Simulation summary

1. Hf5ZrSe8 (P1), +0.5% uniaxial strain along [001]: PET-MAD-S 1.6 (machine-learned potential) volume 22.1 Å³/atom
2. B2 InY: rev-vdW-DF2 calculated band gap 0.00 eV